Simulation summary

DFT-r2SCAN gives the (10-11) facet of tantalum carbide (space group P6<sub>3</sub>/mmc) a surface energy of 2.56 J/m^2. In the lab, TaC (phase not stated) shows a mean surface energy of 1.29 J/m² (1373 K). DFT-HSE06 predicts that Cu<sub>10</sub>Mn<sub>2</sub>S<sub>7</sub> (space group Cc) has a calculated smallest direct band-gap energy E<sub>g</sub>,dir of 2.01 eV.